{"formula": "KLaPtO3", "sg": "Pmmn", "xc": "DFT (r2SCAN)", "formation energy [eV/atom]": -2.00}
{"formula": "NiPdF6", "sg": "R-3, no. 148", "xc": "DFT (r2SCAN)", "formation energy [eV/atom]": -1.79}
{"formula": "GdPdAu6", "sg": "Fm-3m, no. 225", "xc": "DFT (r2SCAN)", "formation energy [eV/atom]": -0.27}
{"formula": "Gd2ReC2", "sg": "Pnma, no. 62", "xc": "DFT (r2SCAN)", "formation energy [eV/atom]": -0.47}
{"formula": "Ba(OH)2·H2O", "sg": "Pmc21, no. 26", "xc": "DFT-PBE", "formation energy [eV/atom]": -1.48, "experiment": "Ba(OH)2(H2O) (phase not stated): formation enthalpy -299 kcal/mol (298 K)"}
{"formula": "Al(OH)3", "sg": "Cm, no. 8", "xc": "r²SCAN+rVV10", "formation energy [eV/atom]": -1.91, "experiment": "Al2O3(H2O)3 (gibbsite, P21/c): formation enthalpy -2562.7 kJ/mol (298 K)"}
{"formula": "Cs2NaAlF6", "sg": "Fm-3m, no. 225", "xc": "hybrid DFT (HSE06)", "formation energy [eV/atom]": -3.27}
{"formula": "TiMo2B2", "sg": "P4/mbm, no. 127", "xc": "DFT (r2SCAN)", "formation energy [eV/atom]": -0.68}
{"formula": "YPt2B", "sg": "I-42d, no. 122", "xc": "DFT-PBE", "formation energy [eV/atom]": -0.68}
{"formula": "Na3OsN3", "sg": "Cmc21, no. 36", "xc": "DFT (r2SCAN)", "formation energy [eV/atom]": -0.09}
{"formula": "Br2·H2O", "sg": "C2/c, no. 15", "xc": "r²SCAN+rVV10", "formation energy [eV/atom]": -0.58}
{"formula": "Be3P2", "sg": "P-4m2, no. 115", "xc": "DFT (r2SCAN)", "formation energy [eV/atom]": -0.32}
{"formula": "K2Mo3O10", "sg": "Fmm2, no. 42", "xc": "DFT (r2SCAN)", "formation energy [eV/atom]": -2.11}
{"formula": "NiFe3O5F", "sg": "P21/c, no. 14", "xc": "r²SCAN+U", "formation energy [eV/atom]": -1.73}
{"formula": "Cs3MnS4", "sg": "C2/c, no. 15", "xc": "r²SCAN+rVV10", "formation energy [eV/atom]": -1.10}
{"formula": "K2PtAs2", "sg": "Cmcm, no. 63", "xc": "DFT (r2SCAN)", "formation energy [eV/atom]": -0.44}
{"formula": "Ba3Tc2O7", "sg": "I4/mmm, no. 139", "xc": "DFT (r2SCAN)", "formation energy [eV/atom]": -2.51}
{"formula": "LiMnS2", "sg": "Pnnm, no. 58", "xc": "DFT (r2SCAN)", "formation energy [eV/atom]": -1.17}
{"formula": "La2ScAlO6", "sg": "C2/m, no. 12", "xc": "DFT (r2SCAN)", "formation energy [eV/atom]": -3.71}
{"formula": "InBF4", "sg": "I41/amd, no. 141", "xc": "r²SCAN+rVV10", "formation energy [eV/atom]": -2.70}
{"formula": "CsNiBr3", "sg": "P63/mmc, no. 194", "xc": "DFT-PBE", "formation energy [eV/atom]": -0.98}
{"formula": "TaNbMoSe6", "sg": "P1, no. 1", "xc": "r²SCAN+rVV10", "formation energy [eV/atom]": -0.88}
{"formula": "Cs3Mo2Cl9", "sg": "R3m, no. 160", "xc": "r²SCAN+U", "formation energy [eV/atom]": -1.80}
{"formula": "LiSbS2", "sg": "Pmm2", "xc": "DFT (r2SCAN)", "formation energy [eV/atom]": -0.71}